DFT results

Formula & Symmetry & Theory & Volume [Å³ per atom] \\
\hline
ZrCuSi2 & P4/nmm & DFT (PBEsol) & 15.1 \\